Calculated properties

According to r2SCAN meta-GGA, interstitial O next to interstitial O in HfO2 (space group Pca21) (charge -4, at a 3-fold site of O, C1 symmetry, atom: the defect's O with the longer distance to its nearest Hf, with 3 Hf and 4 O as neighbours) has a single-atom (Einstein) wavenumber (stiffest axis, with all other atoms held) of 712 cm-1, a single-atom (Einstein) wavenumber (middle axis, with all other atoms held) of 530 cm-1 and a single-atom (Einstein) wavenumber (softest axis, with all other atoms held) of 365 cm-1.

At the HSE06 at r2SCAN's lattice level, B on Si's site next to Cl on C's site in 4H-SiC (space group P63mc) (4H polytype, charge -1, C1 symmetry, atom: the defect's B, with 3 C as neighbours) shows a single-atom (Einstein) wavenumber (stiffest axis, with all other atoms held) of 758 cm-1.

At the r2SCAN meta-GGA level, a vacancy of N next to interstitial H in wurtzite AlN (space group P63mc) (charge -1, C1 but nearly Cs symmetry, atom: the defect's H, with 3 Al as neighbours) shows a single-atom (Einstein) wavenumber (stiffest axis, with all other atoms held) of 2137 cm-1, a single-atom (Einstein) wavenumber (middle axis, with all other atoms held) of 1258 cm-1 and a single-atom (Einstein) wavenumber (softest axis, with all other atoms held) of 1110 cm-1.

At the r2SCAN meta-GGA level, a Si dopant on a Hf site adjacent to a La dopant on a Zr site (Si(Hf)–La(Zr)) in HZO (HfZrO4) (space group Pc, monoclinic) (polar orthorhombic phase, Hf and Zr in alternate (001) planes, charge -1, C1 symmetry, atom: the defect's Si, with 4 O as neighbours) shows a single-atom (Einstein) wavenumber (stiffest axis, with all other atoms held) of 600 cm-1, a single-atom (Einstein) wavenumber (middle axis, with all other atoms held) of 580 cm-1 and a single-atom (Einstein) wavenumber (softest axis, with all other atoms held) of 535 cm-1.

At the r2SCAN meta-GGA level, C in an interstitial position (C(i)) in ZB gallium(III) arsenide (charge 0, Cs but nearly C2v symmetry, atom: the defect's C, with 1 As and 2 Ga as neighbours) (remark: the ground state's spin is unsure) shows a single-atom (Einstein) wavenumber (stiffest axis, with all other atoms held) of 737 cm-1, a single-atom (Einstein) wavenumber (middle axis, with all other atoms held) of 687 cm-1 and a single-atom (Einstein) wavenumber (softest axis, with all other atoms held) of 241 cm-1.

According to r2SCAN meta-GGA, O on S's site next to a vacancy of Mo in 2H-MoS2 (space group P63/mmc) (2H polytype, at the measured lattice, charge -2, C1 symmetry, atom: the defect's O, with 2 Mo as neighbours) (remark: the structure may be metastable in r2SCAN) has a single-atom (Einstein) wavenumber (stiffest axis, with all other atoms held) of 577 cm-1, a single-atom (Einstein) wavenumber (middle axis, with all other atoms held) of 447 cm-1 and a single-atom (Einstein) wavenumber (softest axis, with all other atoms held) of 316 cm-1.

At the r2SCAN meta-GGA level, a Ga self-interstitial adjacent to a C dopant on an O site (Ga(i)–C(O)) in beta-gallia (charge +3, at a 3-fold site of O, C1 symmetry, atom: the defect's C, with 1 O and 3 Ga as neighbours) shows a single-atom (Einstein) wavenumber (stiffest axis, with all other atoms held) of 841 cm-1, a single-atom (Einstein) wavenumber (middle axis, with all other atoms held) of 708 cm-1 and a single-atom (Einstein) wavenumber (softest axis, with all other atoms held) of 650 cm-1.

At the RPBE level, a N-on-B antisite defect adjacent to a Mg dopant on a B site (N(B)–Mg(B)) in h-boron nitride (space group P63/mmc, hexagonal) (at the measured lattice, charge +2, C1 symmetry, atom: the defect's N, with 3 N as neighbours) shows a single-atom (Einstein) wavenumber (stiffest axis, with all other atoms held) of 1172 cm-1.

At the RPBE at r2SCAN's lattice level, a substitutional S impurity adjacent to a substitutional Bi impurity (S(Si)–Bi(Si)) in silicon-I (charge +1, C3v symmetry, atom: the defect's S, with 3 Si as neighbours) shows a single-atom (Einstein) wavenumber (stiffest axis, with all other atoms held, 64-site cell, one k-point) of 288 cm-1.